Simulation summary

formula, symmetry, case, functional, shortest N-B distance [Å], distance of N from the nearest ideal B site (a vacated one) [Å]
TiB2 (titanium diboride), P6/mmm, "nitrogen trapped by the boron vacancy, N in 3-fold B coordination", r2SCAN, 1.71, 0.00